[r2SCAN+rVV10] cesium gallium plutonium chloride (CsGaPu₂Cl₈) [P2/m]: m_h* along b = 5.0 m₀, hole effective mass at 6 degrees from the crystallographic c direction = 9.1 m₀
[r2SCAN shifted to the HSE06 gap] Ra4PbF10 [R-3m]: photon energy hν at the 1 per micron onset of direct absorption = 6.40 eV, theoretical offset of the absorption onset above the band gap = 0.24 eV, photon energy hν at the 10 per micron onset of direct absorption = 6.43 eV, α_dir(589 nm) = 0.00 per μm, ideal solar conversion efficiency of a 0.5 micron thick PV cell without phonon-assisted absorption = 0.0 %
[r2SCAN] V₅Ru intermetallic [Cmmm]: G-modulus = 61.3 GPa, Young's modulus = 168 GPa, transverse contraction ratio = 0.37, mass density = 7.48 g/cm^3, bulk modulus of elasticity = 223 GPa, universal elastic anisotropy (A_U) = 1.2
[r2SCAN+rVV10] Ag₂ICl₂ [Immm]: spectral position of the reflectivity minimum = 420 nm, minimum reflectance of the dip = 6 %
[r2SCAN] Cu2Al2TeS3 [C2]: G-modulus = 34.5 GPa, Young's modulus = 90.1 GPa, transverse contraction ratio = 0.30, mass density = 4.13 g/cm^3, bulk modulus of elasticity = 76.6 GPa, universal elastic anisotropy (A_U) = 0.79
[r2SCAN+rVV10] Cs₂Zr₇CI₁₈ [R3̄]: theoretical lowest direct bandgap = 0.20 eV, bandgap calculated with spin–orbit coupling (SOC) = 0.10 eV
[GW (G0W0 from r2SCAN)] alpha-PbO2-type MnF₂: theoretical lowest direct bandgap = 6.22 eV, bandgap calculated with spin–orbit coupling (SOC) = 6.07 eV, quasiparticle residue at the top of the valence band = 0.77, Z factor at the conduction band edge = 0.86; vs experiment: MnF2 (rutile, P42/mnm): band gap = 9.0 eV
[r2SCAN] tantalum ruthenium silicide (Ta₂Ru₅Si) [Pbam]: bare plasma frequency ω_pl = 3.23 eV, Fermi velocity v_F (rms) = 3.32 ×10⁵ m/s, ρ_0 × λ = 16.9 ×10⁻¹⁶ Ω m², smallest principal plasma frequency = 2.78 eV, largest principal plasma frequency = 3.62 eV, ρ × λ (best axis) = 12.5 ×10⁻¹⁶ Ω m²
[r2SCAN+rVV10] AgAsSe₃F₆ [C2/m]: average Bader charge of Ag = 0.55 e, average Bader charge of As = 3.25 e, average Bader charge of Se = 0.14 e, average Bader charge of F = -0.70 e
[r2SCAN] Ca6AuIn2 [P42/mnm] (remark: metallic, and in good metals electrons carry most of the heat): bulk-to-shear modulus ratio = 1.50, speed of longitudinal sound waves = 3.88 km s⁻¹, transverse speed of sound = 2.30 km s⁻¹, mean acoustic wave velocity = 2.55 km s⁻¹, Debye temperature θ_D = 242 K, theoretical minimum κ_L = 0.48 W/m·K
[r2SCAN] yttrium zinc carbide (Y₆Zn₂₃C) [Fm3̄m]: volume-normalized absorption cross section of a small nanosphere in water (400–700 nm) = 12 μm²/μm³, volume-normalized absorption cross section of a small nanosphere in water (700–1350 nm) = 4.1 μm²/μm³
[r2SCAN+rVV10] K2MgSnCl6 [P21/c], 119Sn Mössbauer spectrum: δ(Sn) relative to CaSnO₃ or SnO₂ = 4.40 mm/s, quadrupole splitting (QS) at the Sn site = 0.08 mm/s, main component V_zz of the EFG tensor at Sn = -0.92 ×10²¹ V/m², electric field gradient asymmetry η at the tin nucleus = 0.83
[r2SCAN] Pd2As [Amm2]: imaginary dielectric function ε_2 (interband only) at 0.5 eV = 31, imaginary dielectric function ε_2 (interband only) at 0.75 eV = 25, imaginary dielectric function ε_2 (interband only) at 1 eV = 29, imaginary dielectric function ε_2 (interband only) at 1.25 eV = 29, imaginary dielectric function ε_2 (interband only) at 1.5 eV = 29, imaginary dielectric function ε_2 (interband only) at 2 eV = 17
[r2SCAN] lithium palladium silicide (Li₄Pd₃Si) [R32]: theoretical bandgap energy = 0.0 eV
[r2SCAN+rVV10] Nb4P2S21 [C2]: elastic stiffness C11 = 25.6 GPa, elastic stiffness C12 = 10.5 GPa, elastic stiffness C13 = 11.2 GPa, elastic stiffness C22 = 23.5 GPa, elastic stiffness C23 = 13.1 GPa, elastic stiffness C33 = 96.7 GPa
[r2SCAN] Ti₅Si₂Sb [I4/mcm]: density of states at the Fermi energy = 0.84 per eV per atom